At the DFT (r2SCAN) level, AgAuIn4 (P4/mbm) (2 + 2 superlattice) shows a heat of formation of -0.13 eV per atom.
At the mBEEF level, NdPt2Si2 (I4/mmm) shows a heat of formation of -0.94 eV per atom.
At the r2SCAN-L level, Y5B (R-3m) (remark: doubtful: it includes the strain energy of another functional's geometry) shows a heat of formation of 0.03 eV per atom.
At the DFT (r2SCAN) level, La4MgAgPb2 (P4/nmm) (2 + 2 superlattice) shows a heat of formation of -0.50 eV per atom.
According to AM05, PtNiPd₂Si₂ (P4̄m2) (1/1 superlattice) (remark: doubtful: it includes the strain energy of another functional's geometry) has a heat of formation of -0.74 eV per atom.
According to DFT-PBEsol, Mn2Co2Pt2AlGa (P-4m2) (1 + 1 superlattice) has a heat of formation of -0.44 eV per atom.
According to vdW-DF-cx, Ir₃Nb (Pm3̄m) has a heat of formation of -0.64 eV per atom.
At the SevenNet-0 (machine-learned potential) level, Ga₃PtCo₂ (P4/mmm) (remark: doubtful: it relaxed to a cell whose proportions differ from the given one's by over 8%) shows a heat of formation of -0.38 eV per atom.
At the r2SCAN+rVV10 level, Re₄TaTi (F4̄3m) (remark: doubtful: it includes the strain energy of another functional's geometry) shows a heat of formation of -0.16 eV per atom.
At the PET-OMat-S (machine-learned potential) level, Mn₂WCrTi₂ (P4mm) (1/1 superlattice) shows a heat of formation of -0.15 eV per atom.
According to optPBE-vdW, GaPdNiBa (P2/m) (1/1 superlattice) (remark: doubtful: it includes the strain energy of another functional's geometry) has a heat of formation of -0.50 eV per atom.
At the TM level, TaYN₂ (P6₃/mmc) (remark: doubtful: it includes the strain energy of another functional's geometry) shows a heat of formation of -1.56 eV per atom.
At the DFT-PBEsol level, In₂Se₂TeS (Cm) (1/1 superlattice) shows a heat of formation of -0.31 eV per atom.
According to DFT-PBEsol, SnGeO₄ (I4̄m2) has a heat of formation of -1.62 eV per atom.
At the DFT (r2SCAN) level, GaInHf₄ (C2/m) shows a heat of formation of -0.28 eV per atom.
According to MS-PBEl, MgAgHf2Zr2Pd2 (P4mm) (2 + 2 superlattice) (remark: doubtful: it includes the strain energy of another functional's geometry) has a heat of formation of -0.43 eV per atom.
According to SCAN+rVV10, Cu₂MgSr (P4/mmm) (remark: doubtful: it includes the strain energy of another functional's geometry) has a heat of formation of 0.02 eV per atom.
According to DFT-PBEsol, BaNi2Ga (R-3m) has a heat of formation of -0.30 eV per atom.
According to DFT (r2SCAN), YLiMg₂ (P4/mmm) (1/1 superlattice) has a heat of formation of -0.06 eV per atom.
According to DFT (r2SCAN), Au₈PdAgSr₂ (P6̄m2) (2/2 superlattice) has a heat of formation of -0.49 eV per atom.
At the DFT (r2SCAN) level, AlOs₄ (I4/m) shows a heat of formation of 0.05 eV per atom.
At the hybrid DFT (HSE06) level, SnInPt₂Ba₂Ge₄ (P4mm) (1/1 superlattice) shows a heat of formation of -0.67 eV per atom.
According to r2SCAN+SOC, Ir2Rh4Al3Ga3 (Pmmm) (1 + 1 superlattice) (remark: doubtful: it includes the strain energy of another functional's geometry) has a heat of formation of -0.87 eV per atom.
According to MACE-MPA-0 (machine-learned potential), IrNiTa₂P₂ (P2₁/m) (4/4 superlattice) has a heat of formation of -0.71 eV per atom.